Q: What does LDA + Kubo-Greenwood on PBEsol geometries give for randomly placed Mo atoms on Si sites in Mo3Si [Pm-3n] (6.2 per 100 lattice sites, or 25% of the Si sites, atoms at rest, averaged over directions) (remark: not checked against measurements)?
A: The residual resistivity is 71.1 μΩ cm and the residual resistivity per defect concentration is 11 μΩ cm per % of sites.

Task: estimate the r2SCAN + Kubo-Greenwood on PBEsol geometries result for randomly placed interstitial H atoms in NiSi2 [Fm-3m] (2.9 per 100 lattice sites, atoms at rest, averaged over directions) (remark: not checked against measurements; over 15% unsure, as the sampled cells differ; the extrapolation to zero broadening is over 20% unsure; unreliable and perhaps mostly an artifact, as the method gives even the perfect crystal a sizable resistivity).
Answer: residual resistivity 2.7 μΩ cm and residual resistivity per defect concentration 0.93 μΩ cm per % of sites

Q: What does LDA + Kubo-Greenwood on PBEsol geometries give for randomly placed Si atoms on Ti sites in TiSi2 [Fddd] (6.2 per 100 lattice sites, or 19% of the Ti sites, atoms at rest, averaged over directions) (remark: not checked against measurements; many defects may have changed form on relaxing)?
A: The residual resistivity is 103 μΩ cm and the residual resistivity per defect concentration is 17 μΩ cm per % of sites.

Q: What does LDA + Kubo-Greenwood on PBEsol geometries give for Si randomly substituted for W in tetragonal ditungsten nitride [I4_1/amd, #141] (mean over directions with stationary atoms, defect-to-lattice-site ratio 3.1:100, or 5% of the tungsten positions) (remark: not checked against measurements; many defects may have changed form on relaxing)?
A: The residual resistivity is 74.1 μΩ cm and the residual resistivity per defect concentration is 24 μΩ cm per % of sites.

Q: What does r2SCAN + Kubo-Greenwood on PBEsol geometries give for H atoms dispersed at random in the lattice interstices of cubic iridium [Fm-3m, #225] (N_defects/N_sites = 5.8/100, static ions, directional average) (remark: not checked against measurements; the extrapolation to zero broadening is over 20% unsure; spin-orbit coupling, which is left out, would probably raise it)?
A: The residual resistivity is 1.3 μΩ cm and the residual resistivity per defect concentration is 0.23 μΩ cm per % of sites.

Task: estimate the LDA + Kubo-Greenwood on PBEsol geometries result for C atoms dispersed at random in the lattice interstices of cubic nickel monoaluminide [Pm-3m, #221] (concentration of 2.8 per 100 lattice sites, initially placed at the site identified by a DFT search, no lattice vibrations, isotropic average) (remark: not checked against measurements; the interstitials may not be on their most stable site; another site could change it twofold or more; many interstitials left their starting site).
Answer: residual resistivity 28.2 μΩ cm and residual resistivity per defect concentration 10 μΩ cm per % of sites

Q: What does LDA + Kubo-Greenwood on PBEsol geometries give for randomly distributed C vacancies in cubic tantalum monocarbide [Fm-3m, #225] (mean over directions with stationary atoms, defect-to-lattice-site ratio 12.0:100, or 24% of the carbon positions) (remark: not checked against measurements)?
A: The residual resistivity is 147 μΩ cm and the residual resistivity per defect concentration is 12 μΩ cm per % of sites.

Task: estimate the LDA + Kubo-Greenwood on PBEsol geometries result for antisite disorder in Al3Nb [I4/mmm] (D022 structure, long-range order parameter 0.75, where 1 is ordered and 0 random, atoms at rest, averaged over directions) (remark: not checked against measurements; may be somewhat high, as the method gives the perfect crystal a resistivity too; the host has few or slow carriers, so it may be off severalfold).
Answer: residual resistivity 232 μΩ cm

Q: What does r2SCAN + Kubo-Greenwood on PBEsol geometries give for randomly distributed Si vacancies in hexagonal niobium disilicide [P6_222, #180] (mean over directions with stationary atoms, defect-to-lattice-site ratio 5.8:100, or 9% of the silicon positions) (remark: not checked against measurements)?
A: The residual resistivity is 178 μΩ cm and the residual resistivity per defect concentration is 31 μΩ cm per % of sites.

Task: estimate the PBEsol + Kubo-Greenwood result for randomly placed Ir atoms on Al sites in IrAl [Pm-3m] (2.8 per 100 lattice sites, or 6% of the Al sites, atoms at rest, averaged over directions) (remark: not checked against measurements; spin-orbit coupling, which is left out, would probably raise it; a cell changed shape, which a film might not allow).
Answer: residual resistivity 124 μΩ cm and residual resistivity per defect concentration 44 μΩ cm per % of sites

Task: estimate the LDA + Kubo-Greenwood on PBEsol geometries result for N atoms dispersed at random in the lattice interstices of cubic scandium trialuminide [Pm-3m, #221] (N_defects/N_sites = 12.0/100, static ions, directional average) (remark: not checked against measurements).
Answer: residual resistivity 102 μΩ cm and residual resistivity per defect concentration 8.5 μΩ cm per % of sites

Task: estimate the PBEsol + Kubo-Greenwood result for randomly placed Au atoms on Al sites in AuAl2 [Fm-3m] (5.8 per 100 lattice sites, or 9% of the Al sites, atoms at rest, averaged over directions) (remark: not checked against measurements; spin-orbit coupling, which is left out, would probably raise it).
Answer: residual resistivity 17.2 μΩ cm and residual resistivity per defect concentration 3.0 μΩ cm per % of sites

Q: What does LDA + Kubo-Greenwood on PBEsol geometries give for disorder due to antisite defects in orthorhombic AlY [Cmcm, #63] (chemical long-range order 0.00 on a scale from 0 for random to 1 for ordered, stationary atoms, mean over directions) (remark: not checked against measurements; even the perfect host changes shape in PBEsol, so it may not keep this structure; the lattice partly rebuilt itself on relaxing; a cell changed shape, which a film might not allow)?
A: The residual resistivity is 192 μΩ cm.

Q: What does r2SCAN + Kubo-Greenwood on PBEsol geometries give for O atoms dispersed at random in the lattice interstices of orthorhombic nickel monosilicide [Pnma, #62] (N_defects/N_sites = 6.2/100, static ions, directional average) (remark: not checked against measurements; a cell changed shape, which a film might not allow; not fully relaxed)?
A: The residual resistivity is 115 μΩ cm and the residual resistivity per defect concentration is 18 μΩ cm per % of sites.

Task: estimate the PBEsol + Kubo-Greenwood result for randomly placed Si vacancies in RuSi [Pm-3m] (11.8 per 100 lattice sites, or 24% of the Si sites, atoms at rest, averaged over directions) (remark: not checked against measurements).
Answer: residual resistivity 62.2 μΩ cm and residual resistivity per defect concentration 5.3 μΩ cm per % of sites

Task: estimate the PBEsol + Kubo-Greenwood result for H atoms dispersed at random in the lattice interstices of cubic cobalt disilicide [Fm-3m, #225] (N_defects/N_sites = 5.8/100, static ions, directional average) (remark: not checked against measurements; the extrapolation to zero broadening is over 20% unsure).
Answer: residual resistivity 7.5 μΩ cm and residual resistivity per defect concentration 1.3 μΩ cm per % of sites

Task: estimate the PBEsol + Kubo-Greenwood result for disorder due to antisite defects in orthorhombic TiAl2 [Cmmm, #65] (chemical long-range order 0.74 on a scale from 0 for random to 1 for ordered, stationary atoms, mean over directions) (remark: not checked against measurements; run without spin, though such a defect may be magnetic).
Answer: residual resistivity 144 μΩ cm

Q: What does PBEsol + Kubo-Greenwood give for Ta48Si12N40 as a non-crystalline solid (static configuration from a melt quench) (remark: the same calculation in r2SCAN missed its lab check on glasses; a learned potential made the glass)?
A: The residual resistivity is 257 μΩ cm.

Task: estimate the PBEsol + Kubo-Greenwood result for randomly distributed Al vacancies in tetragonal AlRe2 [I4/mmm, #139] (mean over directions with stationary atoms, defect-to-lattice-site ratio 6.2:100, or 19% of the aluminum positions) (remark: not checked against measurements; a cell changed shape, which a film might not allow).
Answer: residual resistivity 52.4 μΩ cm and residual resistivity per defect concentration 8.5 μΩ cm per % of sites

Task: estimate the r2SCAN + Kubo-Greenwood on PBEsol geometries result for disorder due to antisite defects in cubic YAl2 [Fd-3m, #227] (chemical long-range order 0.01 on a scale from 0 for random to 1 for ordered, stationary atoms, mean over directions) (remark: not checked against measurements; the lattice partly rebuilt itself on relaxing; a cell changed shape, which a film might not allow).
Answer: residual resistivity 157 μΩ cm

Q: What does PBEsol + Kubo-Greenwood give for randomly distributed Zr vacancies in tetragonal zirconium trialuminide [I4/mmm, #139] (tetragonal D0_23, overall defect site fraction 12.0/100, or 48% on the zirconium sublattice, frozen lattice, mean over directions) (remark: not checked against measurements; a cell changed shape, which a film might not allow)?
A: The residual resistivity is 140 μΩ cm and the residual resistivity per defect concentration is 12 μΩ cm per % of sites.

Q: What does LDA + Kubo-Greenwood on PBEsol geometries give for randomly placed W atoms on Si sites in WSi2 [I4/mmm] (3.2 per 100 lattice sites, or 5% of the Si sites, atoms at rest, averaged over directions) (remark: not checked against measurements; the host has few or slow carriers, so it may be off severalfold; spin-orbit coupling, which is left out, would probably raise it)?
A: The residual resistivity is 272 μΩ cm and the residual resistivity per defect concentration is 86 μΩ cm per % of sites.

Task: estimate the LDA + Kubo-Greenwood on PBEsol geometries result for Pd randomly substituted for Si in hexagonal dipalladium silicide [P-62m, #189] (mean over directions with stationary atoms, defect-to-lattice-site ratio 3.2:100, or 10% of the silicon positions) (remark: not checked against measurements; part may come from the host's own distortion; many defects may have changed form on relaxing).
Answer: residual resistivity 73.3 μΩ cm and residual resistivity per defect concentration 23 μΩ cm per % of sites

Q: What does LDA + Kubo-Greenwood on PBEsol geometries give for randomly placed N vacancies in TaN [Fm-3m] (2.9 per 100 lattice sites, or 6% of the N sites, atoms at rest, averaged over directions) (remark: not checked against measurements; may be somewhat high, as the method gives the perfect crystal a resistivity too; the perfect host distorts too; part may come from the host's own distortion)?
A: The residual resistivity is 57.2 μΩ cm and the residual resistivity per defect concentration is 20 μΩ cm per % of sites.